Within r2SCAN+rVV10, a loss peak (mostly the O-H stretch of OH bonded to Si) in the infrared difference spectrum (after less before, reacting groups only, field normal to the surface, 20 cm-1 line width) of the step O-H* + Mo(NtBu)2(NMe2)2 → O-Mo(NtBu)2(NMe2)* + HNMe2 on Q³ α-cristobalite SiO2(101) surface (4.9 SiOH nm⁻²) (cell covering 1.6 square nanometres) (remark: such values missed their lab check in r2SCAN+rVV10; the product may have lower forms) is found to have a ν̃_harm of 3767 cm^-1. Within rev-vdW-DF2, the reaction Ir(MeCp)(chd)(g) + 12 (CH3)2NNH2(g) → Ir(s) + 12 CH3NCH2(g) + 12 HCN(g) + 39/2 H2(g) (chd: 1,3-cyclohexadiene) (remark: this method missed its lab check, putting depositions too far uphill) is found to have a reaction energy (electronic) of 21.53 eV, a reaction free energy ΔG(T = 200 °C, p_i = 1 bar for each gas) of -5.54 eV, a reaction free energy ΔG(T = 300 °C, p_i = 1 bar for each gas) of -9.99 eV and a reaction free energy ΔG(T = 400 °C, p_i = 1 bar for each gas) of -14.50 eV. Within PBE0-D3(BJ)/SMD//B3LYP-D4, the silicon nitride wet-etch step in which water, aided by H3PO4, cleaves the Si-N bond of the model cluster Si(NH2)2F-NHSiH3 in aqueous solution (microsolvated by 3 extra waters, 1 mol/L etchant, associative route) (remark: this method missed its lab check; probably overstates the barrier, as another protonated group would leave first; ωB97M-V's Si-N barriers are far below those from measured etch rates) is found to have an activation free energy at 25 °C (largest rise from the reactants or any earlier minimum, on or off the pathway) of 95.2 kJ mol⁻¹ and a log10 of the reaction rate per bond in 1/s from the Eyring equation at 25 °C with 1 M etchant of -3.9. Within ωB97M-V//ωB97X-D3(BJ), the gas-phase dissociation SnCl3(NEt2)⁻ → SnCl3⁻ + NEt2 (remark: not checked against measurements) is found to have a dissociation energy (T = 0 K) of 0.34 eV.